zinc-blende cadmium(II) telluride [F$\bar{4}$3m] | revPBE+D3 | highest phonon at Γ with LO-TO splitting: 167 cm⁻¹ | LO phonon at Γ: 167 cm⁻¹; vs lab value: zone-centre LO phonon 168 cm⁻¹ (zincblende, 300 K, FIR reflectivity and Raman)
cubic zirconium oxide [Fm$\bar{3}$m] | r2SCANh | highest phonon at Γ with LO-TO splitting: 681 cm⁻¹ | LO phonon at Γ: 681 cm⁻¹; vs lab value: zone-centre LO phonon 680 cm⁻¹ (fluorite)
rock-salt europium(II) selenide | rVV10 (remark: the same as without the splitting, since it is a metal in rVV10) | highest phonon at Γ with LO-TO splitting: 140 cm⁻¹; vs lab value: zone-centre LO phonon 182 cm⁻¹ (cubic, 300 K, IR measurement)
α-caesium chloride | GGA-PBE | highest phonon at Γ with LO-TO splitting: 143 cm⁻¹ | LO phonon at Γ: 143 cm⁻¹; vs lab value: zone-centre LO phonon 165 cm⁻¹ (CsCl type, infrared reflectivity oscillator fit)
rock-salt europium monosulfide [Fm$\bar{3}$m] | GGA-PBE (remark: the same as without the splitting, since it is a metal in PBE) | highest phonon at Γ with LO-TO splitting: 196 cm⁻¹; vs lab value: zone-centre LO phonon 266.5 cm⁻¹ (cubic, IR measurement)
spinel LiTi$_{2}$O$_{4}$ | vdW-DF3-opt2 (remark: the same as without the splitting, since it is a metal in vdW-DF3-opt2) | highest phonon at Γ with LO-TO splitting: 626 cm⁻¹
chalcopyrite ZGP | PBE0 | highest phonon at Γ with LO-TO splitting: 415 cm⁻¹
diamond cubic Si [Fd-3m] | MS2 (remark: the same as without the splitting, since it has no polar mode) | highest phonon at Γ with LO-TO splitting: 536 cm⁻¹; vs lab value: zone-centre LO phonon 15.69 THz (diamond)
wakefieldite (yttrium vanadate) | HSE | highest phonon at Γ with LO-TO splitting: 991 cm⁻¹
cubic gallium(III) phosphide | PBE0 | highest phonon at Γ with LO-TO splitting: 405 cm⁻¹ | LO phonon at Γ: 405 cm⁻¹; vs lab value: zone-centre LO phonon 402 cm⁻¹ (300 K)
cubic potassium tantalum oxide [Pm$\bar{3}$m] | r2SCAN0 | highest phonon at Γ with LO-TO splitting: 827 cm⁻¹
Ti3AlC2 [P63/mmc] | vdW-DF2 (remark: the same as without the splitting, since it is a metal in vdW-DF2) | highest phonon at Γ with LO-TO splitting: 616 cm⁻¹
orthorhombic potassium triniobate [Cmcm] | PBE+D3 | highest phonon at Γ with LO-TO splitting: 978 cm⁻¹
cubic tricobalt tetraoxide [Fd$\bar{3}$m] | r2SCAN+D3 (remark: D3 may have made this false; with HSE06's ε∞) | highest phonon at Γ with LO-TO splitting: 717 cm⁻¹
rock-salt europium(II) telluride [Fm$\bar{3}$m] | vdW-DF-cx (remark: the same as without the splitting, since it is a metal in vdW-DF-cx) | highest phonon at Γ with LO-TO splitting: 123 cm⁻¹; vs lab value: EuTe (phase not stated): zone-centre LO phonon 145 cm⁻¹ (1.8 K, resonant Raman scattering)
cubic indium(III) phosphide [F$\bar{4}$3m] | r2SCAN+rVV10, harmonic | highest phonon at Γ with LO-TO splitting: 342 cm⁻¹ | TO phonon at Γ: 300 cm⁻¹; vs lab value: zone-centre LO phonon 345 cm⁻¹ (bulk reference value), zone-centre TO phonon 305 cm⁻¹ (two-phonon infrared absorption)
alpha-gallium(III) nitride | r2SCANh | highest phonon at Γ with LO-TO splitting: 756 cm⁻¹; vs lab value: zone-centre LO phonon 743 cm⁻¹ (wurtzite, E1)
rock-salt RbBr [Fm-3m] | GGA-PBEsol | highest phonon at Γ with LO-TO splitting: 122 cm⁻¹ | LO phonon at Γ: 122 cm⁻¹; vs lab value: zone-centre LO phonon 127 cm⁻¹ (infrared reflectivity oscillator fit)
B1 strontia | B3LYP | highest phonon at Γ with LO-TO splitting: 467 cm⁻¹ | LO phonon at Γ: 467 cm⁻¹; vs lab value: zone-centre LO phonon 487 cm⁻¹ (approximate, from high-frequency cut-off, second-order Raman)
RbCoF3 [Pm-3m] | GGA-PBE | highest phonon at Γ with LO-TO splitting: 412 cm⁻¹
portlandite (hydrated lime) | PBE0 | highest phonon at Γ with LO-TO splitting: 3883 cm⁻¹
orthorhombic KV$_{4}$O$_{10}$ [Cmcm] | r2SCAN+D4 (remark: the same as without the splitting, since it is a metal in r²SCAN+D4) | highest phonon at Γ with LO-TO splitting: 1082 cm⁻¹
inverse spinel magnesium ferrite [Imma] | AM05 (remark: the same as without the splitting, since it is a metal in AM05) | highest phonon at Γ with LO-TO splitting: 618 cm⁻¹
antifluorite dimagnesium silicide | GGA-PBEsol | highest phonon at Γ with LO-TO splitting: 341 cm⁻¹ | LO phonon at Γ: 341 cm⁻¹; vs lab value: zone-centre LO phonon 350 cm⁻¹ (300 K, free-carrier Drude term subtracted, dispersive Fourier reflection spectroscopy)
rhombohedral rubidium chlorate [R3m] | r2SCAN+rVV10 | highest phonon at Γ with LO-TO splitting: 1021 cm⁻¹
wurtzite AlN [P63mc] | GGA-PBE | highest phonon at Γ with LO-TO splitting: 882 cm⁻¹; vs lab value: zone-centre LO phonon 894 cm⁻¹ (wurtzite, A1, low temperature, first-order Raman scattering)
cubic aluminium antimonide [F$\bar{4}$3m] | r2SCAN+rVV10 | highest phonon at Γ with LO-TO splitting: 337 cm⁻¹ | LO phonon at Γ: 337 cm⁻¹; vs lab value: zone-centre LO phonon 339.6 cm⁻¹ (Raman)
orthorhombic caesium sulphate | revPBE+D3 | highest phonon at Γ with LO-TO splitting: 1099 cm⁻¹
wurtzite CdS [P63mc] | HSEsol | highest phonon at Γ with LO-TO splitting: 306 cm⁻¹; vs lab value: zone-centre LO phonon 306 cm⁻¹ (wurtzite, A1)